DFT results

Compound & Space group & Functional & Result \\
\hline
rhombohedral Ba$_{3}$IrPt & R$\bar{3}$m & r²SCAN+rVV10 & J$_{s}$ 0.033 T; spin polarization at the Fermi level -32 % \\
tetragonal Ti$_{3}$WCo$_{2}$ & P4/mmm & r²SCAN & J$_{s}$ 0.17 T; spin polarization at the Fermi level 27 % \\
rhombohedral CrVF$_{6}$ & R$\bar{3}$ & r²SCAN+U & J$_{s}$ 0.61 T \\
La10Ga3As3 & P-62m & r²SCAN & J$_{s}$ 0.018 T; spin polarization at the Fermi level -11 % \\
tetragonal CrMn$_{5}$Fe$_{2}$ & I4/mmm & r²SCAN & J$_{s}$ 1.19 T; spin polarization at the Fermi level -70 % \\
monoclinic Rb$_{2}$AgCeBr$_{6}$ & P2$_{1}$/c & r²SCAN+U & J$_{s}$ 0.033 T \\
triclinic RbAlUS$_{4}$ & P$\bar{1}$ & r²SCAN+rVV10 & J$_{s}$ 0.13 T \\
tetragonal FeGa$_{5}$ & I4/mcm & r²SCAN & J$_{s}$ 0.20 T; spin polarization at the Fermi level -36 % \\